compound; symmetry; case; lab value; theory; remark; result
tetragonal GdTeF; P4/nmm; -; -; DFT-HSE06; -; magnetic moment 2.33 μB per atom
trigonal Sc₂Sn₂Te₅; P-3m1; -; -; DFT-HSE06; -; theoretical smallest direct gap 0.860 eV
tetragonal Cu₅Co; P4/mmm; +1.5% strain applied along the [001] axis; -; DFT-r2SCAN; without LO-TO splitting; highest zone-center phonon 256 cm⁻¹
LiNbO3-type MgTiO3; R3c; -; "a = 5.077, c = 13.716 Å (LiNbO3-type, quenched from 21 GPa and 1600 °C, measured at ambient pressure, powder X-ray diffraction); MgTiO3 (geikielite, rhombohedral, R-3): density 3.896 g/cm³ (X-ray)"; DFT-HSE06; -; "lattice constant a 5.060 Å; lattice constant c 13.70 Å; density 3.942 g/cm³; mean distance to the nearest neighbour 1.882 Å; mean distance from Ti to its 3 nearest neighbours 1.841 Å"
tetragonal WCa₂SeO₈; I-4; -; -; DFT-PBEsol; -; static dielectric constant 10.8
Sr2NbO4; I4/mmm; -1% uniaxial strain along [110]; -; HSEsol; -; "density of states within about 0.2 eV of the Fermi level 0.274 states/eV per atom; energy relative to the unstrained cell 0.533 meV/atom; uniaxial stress, positive in tension -1.200 GPa"
trigonal Y₃GeTe₂; P-3m1; -; -; DFT-r2SCAN; -; "lattice constant a 4.278 Å; lattice constant c 10.72 Å; density 5.810 g/cm³; mean distance to the nearest neighbour 2.984 Å"
tetragonal AlGaSc₂N₄; P4/mmm; P = 1.5 GPa; -; DFT-PBEsol; without LO-TO splitting; highest zone-center phonon 729 cm⁻¹
tetragonal Zn₃AuPt₂; P4/mmm; -; -; optB88-vdW; -; volume 15.0 Å³ per atom
monoclinic Nb₂HfC₂; C2/m; -; -; DFT (LDA); -; density of states within about 0.4 eV of the Fermi level 0.337 states/eV per atom
orthorhombic BiSc₄As₂Te; Cmmm; -; -; r²SCAN+SOC; -; "density of states within about 0.4 eV of the Fermi level 0.326 states/eV per atom; energy of mixing from Sc4Bi3Te and Sc4As3Te in the Cmmm structure 86.32 meV/atom"
R-Nb₂O₅; C2/m; +2% strain applied along the [010] axis; -; DFT (LDA); -; "energy relative to the unstrained cell 3.823 meV/atom; uniaxial stress, positive in tension 4.551 GPa"
rhombohedral Cd₃Mg₂S₃Te₂; R3m; -0.8% strain applied along the [11-20] axis; -; DFT-HSE06; -; volume 28.2 Å³ per atom
tetragonal LiMoTa₂; P4/mmm; -; -; PET-MAD-S 1.6 (machine-learned potential); -; "elastic constant C44 50.63 GPa; Poisson's ratio (Hill average) 0.329; longitudinal speed of sound in a polycrystal 4.301 km/s; transverse speed of sound in a polycrystal 2.171 km/s; elastic Debye temperature 285.6 K"
orthorhombic NbHf₃CN₃; Immm; -; -; PET-MAD-S 1.6 (machine-learned potential); -; bulk modulus 226 GPa
orthorhombic SnSiO₄; P222₁; -; -; vdW-DF3-opt1; -; volume 16.8 Å³ per atom
Hf2TiS6; P-3m1; -; -; r²SCAN+D3(BJ); -; formation energy -1.77 eV per atom
tetragonal ScZn₂LiSe₄; I-42m; -; -; DFT-r2SCAN; -; "lowest optical phonon at the zone centre (negative if imaginary) 70.85 cm⁻¹; mean electronic relative permittivity 5.669; long-wavelength refractive index (mean over directions) 2.381; birefringence (extraordinary less ordinary index) 0.065"
cubic YCd₂; Fd-3m; -; -; DFT-r2SCAN; -; formation energy -0.34 eV per atom
rhombohedral VMgI₄; R-3m; +3.6% [11-20] uniaxial strain, lateral dimensions fixed; -; r²SCAN+rVV10; -; largest spin moment on one atom 2.829 μB
orthorhombic CdBeSSe; Pmm2; -; -; DFT-PBEsol; -; formation energy -0.69 eV per atom
Cd6ZrO8; Fm-3m; -; -; vdW-DF2; -; "longitudinal speed of sound in a polycrystal 4.751 km/s; transverse speed of sound in a polycrystal 2.352 km/s; elastic Debye temperature 316.4 K"
rhombohedral AlInP₂; R3m; (11-20) plane strained biaxially by +3%; -; DFT-PBEsol; without LO-TO splitting; highest zone-center phonon 412 cm⁻¹
trigonal InLiTe₂; P-3m1; -1.5% strain applied along the [11-20] axis; -; DFT-PBEsol; without LO-TO splitting; highest zone-center phonon 251 cm⁻¹
monoclinic SrBa₃C₈; C2; sheared by +3.6% between the [100] and [010] axes; -; DFT-HSE06; -; lowest optical phonon at the zone centre (negative if imaginary) 44.34 cm⁻¹
rhombohedral Zn₄PbSe₃Te₂; R3m; -; -; r²SCAN+rVV10; -; formation energy -0.58 eV per atom
rhombohedral YCsSTe; R3m; -; -; PET-OMat-S (machine-learned potential); without LO-TO splitting; highest zone-center phonon 223 cm⁻¹
hcp Ag; P63/mmc; +1.5% shear strain between [11-20] and [0001]; -; PET-OMAD-S (machine-learned potential); -; lowest optical phonon at the zone centre (negative if imaginary) 71.68 cm⁻¹
orthorhombic PbHf₃C; Cmcm; -; -; r²SCAN+rVV10; -; density of states within about 0.2 eV of the Fermi level 0.413 states/eV per atom
SrVF6; R-3m; +1% biaxial strain in the (11-20) plane; -; SevenNet-l3i5+D3(BJ) (machine-learned potential); without LO-TO splitting; highest zone-center phonon 580 cm⁻¹
hexagonal HgKRbP; P6₃mc; -; -; HISS; -; density of states within about 0.2 eV of the Fermi level 0.604 states/eV per atom
HfAuGa; F-43m; -; -; DFT-r2SCAN; without LO-TO splitting; highest zone-center phonon 176 cm⁻¹